Computed values

Within DD-RSH-CAM, CuHg$_{2}$GaS$_{4}$ [No. 82] is found to have a calculated band gap by DD-RSH-CAM of 1.32 eV.